{"compound": "polar orthorhombic (Pca21) Hf0.5Zr0.5O2 with La on 3.12% of the cation sites, Sc on 3.12% of the cation sites and compensating vacancies on 1.56% of the O sites", "system": "stress-free, one quasi-random Hf15Zr15LaScO63 cell, uniform polarization reversal with oxygen crossing the cation planes, through Pbcm", "method": "r²SCAN+rVV10", "remark": "not checked against measurements", "ferroelectric switching barrier [meV per formula unit]": 142.5, "ΔE(reversed − initial), same dopant site occupancy [meV per formula unit]": -1.4, "c-axis spontaneous polarization, half the polarization change on switching [μC cm⁻²]": 66.0}
{"compound": "the reaction Al(CH3)2(Cp)* → Al(CH3)(Cp)* + CH3* on Al-terminated Al3Ta(110)", "method": "optB88-vdW//rev-vdW-DF2", "remark": "this method puts whole depositions too far uphill", "energy change of the surface reaction, each species adsorbed on its own [eV]": 0.22}
{"compound": "AlN", "system": "Cd_{Al}, -1 charge state, excluding phonon scattering by free carriers, isotropic average", "method": "HSE06 (partly with r²SCAN force constants) + T-matrix and Boltzmann transport", "remark": "the same calculation in r2SCAN missed its lab check on dopants that give free carriers; the defect's scattering is probably a little low; from a small supercell, whose images affect the defect strongly", "300 K lattice thermal conductivity at a defect density of 1E17 cm-3 [W/m-K]": 338, "lattice thermal conductivity κ_L (300 K, 1e18 defects/cm³) [W/m-K]": 321, "lattice thermal conductivity κ_l (300 K, 1e19 defects/cm³) [W/m-K]": 260, "lattice contribution to the thermal conductivity at room temperature with 1 × 10²⁰ defects per cm³ [W/m-K]": 132, "phononic thermal conductivity at room temperature with 1 × 10²¹ defects per cubic centimetre [W/m-K]": 38.8}
{"compound": "product complex (PC) for the ligand exchange Al(CH3)2Cl(g) + Al(C2H5)3(g) → Al(C2H5)(CH3)2(g) + Al(C2H5)2Cl(g)", "system": "multiplicity: singlet", "method": "ωB97M-V//ωB97X-D3(BJ)", "remark": "not checked against measurements", "H_rel (298 K, separated reactants as zero) [kJ/mol]": -105.1}
{"compound": "MoOBr⁺ formation from gaseous MoOBr2⁺ by neutral loss of Br", "method": "ωB97M-V//ωB97X-D3(BJ)", "remark": "not checked against measurements", "0 K dissociation energy [eV]": 2.75}
{"compound": "a-SiO2 terminated by OH at an areal density of 4.1 nm⁻²", "system": "band of the C-H stretch of CH3 bonded to N (the higher in wavenumber of 2 such; 3 modes per cell) at the reacting site after the step O-H* + SiMe2(NMe2)2 → O-SiMe(NMe2)2* + CH4, computational cell 1.5 nm² in area", "method": "r²SCAN+rVV10", "remark": "such values missed their lab check in r2SCAN+rVV10; one small patch, and a learned potential made the glass; the product may have lower forms", "intensity-weighted mean harmonic frequency [cm-1]": 3042, "anharmonic wavenumber ν̃_anh (Morse approximation) [cm-1]": 2910, "ω_harm (D in place of H) [cm-1]": 2244}
{"compound": "gaseous SnMe(OMe)", "system": "name: methoxo(methyl)tin", "method": "B2GP-PLYP-D3(BJ)//ωB97X-D3(BJ)", "remark": "not checked against measurements", "IE_v [eV]": 8.35, "IP_ad [eV]": 8.03, "vertical electron affinity [eV]": 0.47, "AEA [eV]": 0.62, "VDE of the anion [eV]": 0.82}
{"compound": "InGaZnO4 (amorphous, low density, 5.24 g/cm³)", "system": "O atom (bonded to 3 Ga; 3.46 Å from the defect) at an O vacancy holding two H (charge 0; as two H on metals; the missing O was bonded to 1 In, 1 Ga and 1 Zn; nearest metals Ga at 1.7 Å, Zn at 1.8 Å, In at 2.7 Å, Zn at 2.8 Å and In at 3.5 Å)", "method": "r²SCAN", "remark": "such values missed their lab check; a learned potential made the glass", "C_Q(¹⁷O) [MHz]": 5.05, "asymmetry parameter of the nuclear quadrupole interaction": 0.49}
{"compound": "GaN", "system": "(O_{N}–V_{Ga}) defect complex, q = 0, S = 1, approx. Cs point group", "method": "r²SCAN on HSE06 geometries", "remark": "the ground state is unsure", "total spin population on the Ga atoms [electrons]": -0.03, "total spin population on the N atoms [electrons]": 2.03, "total spin population on the O atoms [electrons]": 0.00}
{"compound": "TiAlN2", "space_group": "I4_1/amd", "system": "Ag_{Ti}, alloy with an ordered atomic arrangement", "method": "RPBE on r²SCAN geometries", "remark": "not checked against measurements", "defect formation energy of dissolved Ag, chemical potentials fixed by bulk Ag and bulk Ti [eV]": 6.14}
{"compound": "a Si dangling bond (backed by three O) near the interface of nitrided SiO2 on Si(110)", "system": "6.1 Å into the amorphous SiO2 from interface 1, total charge 0, reaction: Si• + H2 → Si-H + H", "method": "HSE", "remark": "one path at one site in one model; this method missed its lab check", "activation barrier in the forward direction [eV]": 0.46, "E_TS − E_FS [eV]": 0.13, "reaction energy, ΔE [eV]": 0.33}
{"compound": "Al", "space_group": "Fm-3m", "system": "Ru_Al + O_i defect complex, 108-site supercell, pair distance 2.23 Å, no shared host neighbors, O coordinated to 3 Al", "method": "r²SCAN", "remark": "not checked against measurements", "E_bind (> 0 attractive, < 0 repulsive) [eV]": -0.728}
{"compound": "gaseous SiMe2(OMe)", "system": "name: methoxodimethylsilicon", "method": "binary-encounter-Bethe (BEB) theory on Hartree-Fock orbitals with an ωB97M-V threshold", "remark": "not checked against measurements", "σ_ion (total, electron impact, 50 eV) [Å²]": 12.5, "σ_ion (total, electron impact, 70 eV) [Å²]": 13.3, "σ_ion (total, electron impact, 100 eV) [Å²]": 12.9, "σ_ion (total, electron impact, 200 eV) [Å²]": 10.2, "σ_ion (total, electron impact, 500 eV) [Å²]": 5.99, "σ_ion (total, electron impact, 1000 eV) [Å²]": 3.63}
{"compound": "neutral Ru atom interacting with a neutral Hg atom in vacuum", "system": "lowest-energy state found, μ > 0 for Hg(δ+) polarity", "method": "scalar-relativistic r²SCAN", "μ(R = 0.9 Å) [D]": -0.98, "μ(R = 1 Å) [D]": -1.19, "μ(R = 1.1 Å) [D]": -1.87, "μ(R = 1.2 Å) [D]": -2.11, "μ(R = 1.3 Å) [D]": -1.29, "μ(R = 1.4 Å) [D]": -0.70}
{"compound": "Al,F-codoped polar orthorhombic ZrO2 (Pca2₁) with Al on 12.5% of cation sites and F on 6.25% of anion sites", "system": "fully relaxed Zr28Al4O60F4 supercell, one special quasi-random structure", "method": "r²SCAN+rVV10", "remark": "the polar phase is strongly distorted; a more distorted form of the stress-free polar phase is lower", "density ρ [g/cc]": 5.685, "effective infrared-active mode frequency [cm-1]": 257}
{"compound": "the gas-phase dissociation GeHEt2 → GeHEt + C2H5", "method": "r²SCAN-D4//ωB97X-D3(BJ)", "remark": "not checked against measurements", "BDE(0 K) [eV]": 1.95}